First-principles data

We ran PBEsol+DMFT on the tetragonal nickel diselenide (001) surface [#141] (film thickness 9.7 Å) and found that its largest lasting moment of a d shell in the paramagnet is 0.244 μB, its largest instantaneous moment of a d shell is 1.094 μB and its mass enhancement of the quasiparticles is 1.349.